Task: estimate the DFT (PBEsol) result for tetragonal ZrWGe (I4/mmm, No. 139).
Answer: V/N 17 Å³ per atom

Q: What does DFT (PBEsol) give for tetragonal ordered Sc0.25In0.25Al0.5N (P4/mmm, No. 123)?
A: The V/N is 10 Å³ per atom.

Task: estimate the rVV10 result for triclinic C4H4GaI3N2 (P-1, No. 2) (-2.4% equibiaxial strain in (010)) (remark: doubtful).
Answer: harmonic mean of the directional hole effective masses 1.444 m_0

Task: estimate the r2SCAN+D3(BJ) result for triclinic C3H7NO2 (P-1, No. 2) (1 GPa) (remark: doubtful: two programs disagree under rVV10).
Answer: harmonic mean of the directional hole effective masses 3.782 m_0

Task: estimate the DFT (r2SCAN) result for cubic Y4Ir7Pb6 (Im-3m, No. 229) (+1% uniaxial strain parallel to [001]).
Answer: V/N 21 Å³ per atom

Task: estimate the DFT (r2SCAN) result for Bi6O8Te (R-3).
Answer: strong-absorption edge at α = 10 × 10⁴ cm⁻¹ 2.544 eV, optical reflectance for 589 nm light 24.86 %, index of refraction n for 589 nm light 2.989, extinction coefficient k at 589 nm 0.001, index of refraction n for 193 nm light 1.649 and extinction coefficient k at 193 nm 1.354

Q: What does rev-vdW-DF2 give for monoclinic SnZrSe4 (C2/m, No. 12)?
A: The V/N is 26 Å³ per atom.

Q: What does DFT (PBEsol) give for monoclinic MgVF5 (C2/c, No. 15)?
A: The formation energy from the elements is -3.1 eV atom⁻¹.

Q: What does WC give for tetragonal Na3NiO2 (P4_2/mnm, No. 136) (AFM, alternating (001) planes)?
A: The max. atomic spin moment m_s is 0.749 μB.

Q: What does rev-vdW-DF2 give for monoclinic GaAl2Te3 (C2/m, No. 12)?
A: The harmonic mean of the directional hole effective masses is 0.362 m_0.

Task: estimate the DFT (PBEsol) result for orthorhombic Hf4NbMoN6 (Amm2, No. 38).
Answer: θ_D from the mean sound velocity 549.3 K

Q: What does r2SCAN+rVV10 give for cubic Mn2CoSi (F-43m, No. 216) (same cell size and shape as Mn2CoZn)?
A: The electronic DOS in a window of about ±0.2 eV centered on the Fermi energy is 0.619 states/eV per atom, the average Fermi velocity is 3.582 10⁵ m/s, the near-E_F spin polarization is -42.22 % and the max. atomic spin moment m_s is 3.715 μB.